Computed values

## tetragonal Ag2Zn5Al (space group #139), In_Zn (next to 4 Ag, 2 Al and 6 Zn), 1 of 20 replaced
PET-MAD-S 1.6 (machine-learned potential) results
substitution energy: 0.44 eV

## 1T-HfTe2 (space group #164), Mg_Hf, 1 of 9 replaced
PET-OMAD-S (machine-learned potential) results
remark: doubtful: it includes the strain energy of another functional's geometry
substitution energy: 1.36 eV

## trigonal Al3PAsSb (space group #156), Si_As (site 1 of 2), 1 of 8 replaced
DFT-r2SCAN results
substitution energy: 1.90 eV

## B2 RhIn, Hf_Rh, 1 of 16 replaced
DFT (LDA) results
remark: doubtful: it includes the strain energy of another functional's geometry
substitution energy: 1.23 eV

## tetragonal Ag2MnI4 (space group #111), Ga_Mn, 1 of 4 replaced
MACE-MPA-0 (machine-learned potential) results
remark: doubtful: it includes the strain energy of another functional's geometry
substitution energy: 0.41 eV

## RbKAuBi (space group Ama2), Te substituting for Bi, 1 in 8
r2SCAN+D4 results
remark: doubtful: it includes the strain energy of another functional's geometry
substitution energy: -0.46 eV

## Bi2O2Se (space group I4/mmm), Ag substituting for Bi, 1 in 10
DFT-HSE06 results
remark: doubtful: it includes the strain energy of another functional's geometry
substitution energy: 2.28 eV

## monoclinic MgAl2GeN4 (space group #6), O_N (next to 1 Al, 1 Ge and 2 Mg), 1 of 16 replaced
MACE-MPA-0 (machine-learned potential) results
substitution energy: -2.41 eV

## Sr2Zn2GeSn (space group P-6m2), Si substituting for Ge, 1 in 4
DFT-HSE06 results
remark: doubtful: it includes the strain energy of another functional's geometry
substitution energy: 0.41 eV

## tetragonal Cu5ZnO8 (space group #119), Cd_Cu (4-fold site), 1 of 10 replaced
DFT-PBEsol results
substitution energy: -0.66 eV

## triclinic Cs3YF6 (space group #2), Cl_F (site 1 of 3), 1 of 18 replaced
DFT (LDA) results
remark: doubtful: it includes the strain energy of another functional's geometry
substitution energy: 1.84 eV

## rhombohedral RhPt4 (space group #166), Ir_Pt (next to 12 Pt), 1 of 28 replaced
DFT-HSE06 results
remark: doubtful: it includes the strain energy of another functional's geometry
substitution energy: 0.32 eV

## trigonal Au4AgCu2Sn5 (space group #156), Zn_Au (site 2 of 4), 1 of 12 replaced
DFT-HSE06 results
substitution energy: 0.43 eV

## triclinic Sn4GeSi7 (space group #1), Bi_Sn (site 2 of 4), 1 of 12 replaced
GAM results
remark: doubtful: it includes the strain energy of another functional's geometry
substitution energy: 0.82 eV

## hexagonal TiO (space group #189), Ni_Ti (6-fold site), 1 of 18 replaced
DFT-HSE06 results
substitution energy: 3.49 eV

## tetragonal CdO (space group #140), Cl_O, 1 of 16 replaced
r2SCAN+D3(BJ) results
substitution energy: 1.10 eV